amorphous InGaZnO4 (cooled at 3 K/ps), O atom (bonded to 1 In, 1 Ga and 2 Zn; 4.00 Å from the defect) at interstitial H (charge +1; as a hydroxyl; nearest metals Zn at 2.4 Å, In at 2.6 Å, In at 2.7 Å, Zn at 2.9 Å and Zn at 3.0 Å) by r2SCAN (remark: not checked against measurements; a learned potential made the glass; without the cell's charged background, about 0.2 eV higher per unit of positive charge; with the core hole its sign may differ) → O 1s binding energy shift without final-state effects, relative to the O average in the defect-free film 0.53 eV, O 1s binding energy shift without final-state effects, relative to the same atom in the absence of the defect 0.14 eV
amorphous InZnO_x (In/Zn = 1/1), O atom (bonded to 4 Zn; 3.01 Å from the defect) at an O vacancy holding one H (charge +1; as H on metal; the missing O was bonded to 1 In and 3 Zn; nearest metals Zn at 1.7 Å, In at 2.2 Å, Zn at 2.4 Å, Zn at 2.5 Å and In at 3.3 Å) by r2SCAN (remark: not checked against measurements; a learned potential made the glass; without the cell's charged background, about 0.2 eV higher per unit of positive charge; with the core hole its sign may differ) → O 1s binding energy shift without final-state effects, relative to the O average in the defect-free film 0.26 eV, O 1s binding energy shift without final-state effects, relative to the same atom in the absence of the defect -0.06 eV